First-principles data

formula; symmetry; functional; result; measured
ZrCoBi; F-43m; r2SCAN+rVV10; "density 10.18 g/cm³; energy above competing phases -91 meV/atom; cohesive energy 4.91 eV/atom"; -
LaCrGe3; P63/mmc; DFT-r2SCAN; "density 6.86 g/cm³; energy above competing phases 4 meV/atom; cohesive energy 4.31 eV/atom; states at Fermi level 0.27 per eV per atom"; -
NaMgBO3; C2/c; DFT-r2SCAN; "density 2.97 g/cm³; energy above competing phases -5 meV/atom; cohesive energy 5.54 eV/atom"; -
Rb3AuGe4; Pmmn; DFT-r2SCAN; "density 4.65 g/cm³; energy above competing phases -54 meV/atom; cohesive energy 2.96 eV/atom"; -
WFe2; I4/mmm; DFT-r2SCAN; "density 12.71 g/cm³; energy above competing phases 123 meV/atom; cohesive energy 5.64 eV/atom; states at Fermi level 0.51 per eV per atom"; -
BaAlSi5O2N7; P1; DFT-r2SCAN; "density 3.69 g/cm³; energy above competing phases -7 meV/atom; cohesive energy 6.04 eV/atom"; -
Cr2Ir2C; R-3m; DFT-PBEsol; "density 14.92 g/cm³; energy above competing phases 9 meV/atom; states at Fermi level 0.75 per eV per atom"; -
henmilite (Ca2Cu[B(OH)4]2(OH)4); -; r2SCAN+rVV10; "density 2.59 g/cm³; energy above competing phases 8 meV/atom; cohesive energy 4.56 eV/atom"; density = 2.52 g/cm³ (henmilite, calculated from X-ray cell)